Computed values

O vacancy in YOF (space group Pnma) (in the growth that favours it most) was studied in r²SCAN with HSE06 band edges, where its formation energy with Fermi level in mid gap equals -0.64 eV.
Within DFT (r2SCAN), the (001) surface of ScRhSi2 (space group Pnma) (ending in Sc over Si) is found to have an outer atoms move out from slab middle (Sc) of -0.11 Å.
F on O's site in dehydroxylated pyrophyllite (Al2Si4O11) (space group P-1) (site 1a at 0 0 0) was studied in hybrid DFT (HSE06), where its transition level above valence band (+1/-1) equals 4.90 eV and its transition level below conduction band (+1/-1) equals 1.21 eV.
Substitutional magnesium on the gallium site in CuBeGaSe3 (space group Cm, No. 8) (at the chemical potential limit most favorable to the defect) was studied in r²SCAN with HSE06 band edges, where its formation energy with Fermi level in mid gap equals -0.21 eV.